the reaction Pt(CH3)2* + H* → Pt(CH3)* + CH4* on Pt(111) | r²SCAN+rVV10//rev-vdW-DF2 (remark: the same calculation in rev-vdW-DF2 missed its lab check) | activation barrier with respect to the separately adsorbed reactants 0.94 eV
pristine W(110), C atom (in C10H10Hf; bonded to H, 2 C and Hf, and to W of the surface) of reacted HfCp2Me2 (split into C10H10Hf (on W) and 2 × CH3 (on W)), surface concentration Γ = 0.88 nm⁻² | r²SCAN ΔSCF on r²SCAN+rVV10 geometries (remark: not checked against measurements; other products may be lower) | core-level C 1s binding-energy shift (relative to C bonded to H, 2 C and Hf in gaseous HfCp2Me2, after adding the adsorbate-free surface's work function) -0.48 eV | initial-state part of the C 1s shift (relative to C bonded to H, 2 C and Hf in gaseous HfCp2Me2, after adding the adsorbate-free surface's work function) 1.89 eV | final-state (screening) part of the C 1s shift (relative to C bonded to H, 2 C and Hf in gaseous HfCp2Me2, after adding the adsorbate-free surface's work function) -2.37 eV
amorphous HfO2 with 6.7 F per nm², reaction HfBr* + F* + SiBr4(g) → HfBr2* + SiFBr3(g) at a top Hf atom (originally bonded to 5 F and 1 O), 1.19 nm² cell | RPBE//r²SCAN+rVV10 (remark: not checked against measurements; a state may be metastable; one patch of a glass that a learned potential made; the surface is metastable, as it has a lower form) | ΔE_uptake of the ligand 0.02 eV
oxygen vacancy with 2 incorporated chlorine atoms near the interface of amorphous Al₂O₃ on amorphous InGaZnO₄, distance from interface 1 into the amorphous InGaZnO₄: 0.2 Å | r²SCAN (remark: one site in one model; a metastable level in HSE06; the glass itself may hold the carrier; the same calculation in HSE06 missed its lab check) | E(+2/+1) − EV, with EV of amorphous InGaZnO₄ 0.79 eV | E(+1/0) − EV, with EV of amorphous InGaZnO₄ 0.22 eV
initially bare wurtzite ZnO(101̄0) with 1.5 × 10¹⁴ O cm⁻² each replaced by 2 Cl, removal of one surface atom as ZnCl2(g), 1.34 nm² supercell | HSE06//r²SCAN+rVV10 (remark: not checked against measurements; an upper bound) | E_removal (easiest site found, any ligands from the surface) 3.11 eV
gaseous NbCl5(NH3), name: amminepentachloroniobium | ωB97X-D3(BJ) | zero-point energy 1.263 eV
anti-CdI2-type silver subfluoride, cell and coordinates from the r²SCAN meta-GGA | LAK + Boltzmann transport with a constant relaxation time (remark: the same calculation in r2SCAN missed its lab check on Hall coefficients for a constant mean free path; so anisotropic that a polycrystal's value can lie far from the mean) | weak-field ordinary Hall coefficient at 295 K with the magnetic field along the a axis -5.71 ×10⁻¹⁰ m³/C | ordinary Hall resistivity per unit field ρH/B at 295 K for weak B along c (negative for electron-like conduction) -2.83 ×10⁻¹⁰ m³/C | ordinary Hall coefficient R0 in the weak-field limit at 295 K, averaged over directions (negative for electron-like carriers) -4.75 ×10⁻¹⁰ m³/C
clean (110) face of AlAs, reaction N (adatom) + As (top layer) → N (top layer) + As (adatom) (an adatom's exchange into the top layer), 1.36 nm² supercell | RPBE//r²SCAN+rVV10 (remark: not checked against measurements) | ΔE_rxn -1.26 eV | reaction energy for forming the product at the most favorable site found -1.38 eV
gas-phase reaction Ru(tmm)(CO)2 + Si(NH2)(OSiH3)3 → RuH(NHSi(OSiH3)3)(tmm)(CO)2, second reactant: a molecular model of an amino group on oxide; surface modeled: silicon oxynitride; tmm: trimethylenemethane | r²SCAN-D4//ωB97X-D3(BJ) (remark: not checked against measurements; the pair has a much lower bound form, so the molecule may stay on the site instead; a species has a lower, rearranged form; a species is a high-lying triplet, not what would really form) | enthalpy of reaction at 298 K 119.2 kJ mol⁻¹
the gas-phase ion-pair formation e⁻ + CF → C⁺ + F⁻ + e⁻ | B2GP-PLYP-D3(BJ)//ωB97X-D3(BJ) (remark: not checked against measurements) | thermochemical onset at 0 K 13.56 eV
Al at the Σ9 (114)[1-10] symmetric tilt grain boundary in fcc Rh, one solute atom per 1.23 nm² | PBEsol (remark: the same calculation in r2SCAN missed its lab check) | segregation energy at the preferred site with respect to the substitutional position in bulk Rh (negative = exothermic) -0.19 eV
otherwise H-covered Si(001)-2×1, reaction PH3(g) → PH2* + H* (dissociative adsorption; PH2 goes to the Si atom and H to the Ge atom) at the two atoms of one dimer (bare Si and bare Ge), 2.36 nm² cell | transition-state theory on ωB97M-V//r²SCAN+rVV10 with a CCSD(T) cluster correction (remark: r2SCAN+rVV10 missed its lab check on barriers) | log10(rate/s⁻¹) per free site from the gas at 1 Torr, 400 °C 3.8 | log10(rate/s⁻¹) per free site from the gas at 1 Torr, 600 °C 3.5 | log10(rate/s⁻¹) per free site from the gas at 1 Torr, 800 °C 3.3 | log10(rate/s⁻¹) per free site from the gas at 1 Torr, 1000 °C 3.3 | log k (base 10, s⁻¹) referenced to the adsorbed state, T = 400 °C 6.5 | log k (base 10, s⁻¹) referenced to the adsorbed state, T = 600 °C 7.9
amorphous In-Ga-Zn oxide (In:Ga:Zn = 1:1:2), O atom (neighbours Ga at 1.87 Å (which has 4 O), Zn at 1.99 Å (3 O), Zn at 2.14 Å (4 O), In at 2.17 Å (6 O)), defect-free, quenched sample 2, 1 eV broadening, energy scale calibrated to ZnO's measured peak | r²SCAN with half a core hole (remark: such values missed their lab check; a learned potential made the glass) | O K-edge absorption onset at a cross section of 0.25 Mb 532.44 eV | O K-edge XAS centroid (528–548 eV) 538.65 eV | X-ray absorption peak energy Ep (O K edge, 1st of 2 peaks) 534.4 eV | energy of the 2nd of 2 peaks in the O K-edge XANES 537.7 eV
Cu₂O(100) with 5.6 bridging OH/nm² (model of native copper oxide), reaction O-[C3H9Si]* + MoCl5 → O-MoCl4* + [C3H9Si]Cl at a full inhibitor layer of (dimethylamino)trimethylsilane (bound by SiMe3(NMe2) + H* → SiC3H9* + C2H7N; 2.8 per nm²), less one molecule per cell,, A = 1.43 nm², P = 10 Pa | transition-state theory on r²SCAN+rVV10 (remark: not checked against measurements; an unconfirmed saddle; with estimated vibrations) | log10 of the first-order pre-exponential factor for reaction of the adsorbed species in s⁻¹ at 400 °C 12.9 | log10(k/s⁻¹) from the adsorbed state at 400 °C -5.2
filled beta-Mn-type Mo₃Pt₂N, cell and coordinates from the r²SCAN meta-GGA | r²SCAN | ballistic conductance per unit area across the (001) plane 0.110 ×10¹⁵ S/m² | ballistic conductance per unit area across the (110) plane 0.105 ×10¹⁵ S/m² | ballistic conductance per unit area across the (111) plane 0.107 ×10¹⁵ S/m²
the gas-phase dissociative ionization e⁻ + SnH3(NH2) → SnH3 + NH2⁺ + 2 e⁻ | CCSD(T)//ωB97X-D3(BJ) (remark: not checked against measurements) | thermochemical onset at 0 K 14.28 eV